Simulation summary

HSE gives an Ag-for-Hf substitution in monoclinic hafnium(IV) oxide in P21/c (charge 0, spin 1/2, about C1 symmetry, nucleus: Ag with 4 O at 1.94 to 2.01 Å, part of the defect, 3.0 Å from the atom with the most spin) (remark: transition-metal guests' couplings missed their lab check) a ¹⁰⁷Ag A-tensor principal component (smallest in magnitude) of 1.52 MHz, a ¹⁰⁷Ag A-tensor principal component (second largest in magnitude) of 2.76 MHz, a ¹⁰⁷Ag HFC tensor eigenvalue with the largest absolute value of 3.14 MHz and a core-polarization contribution to the ¹⁰⁷Ag Fermi-contact hyperfine term of 0.21 MHz.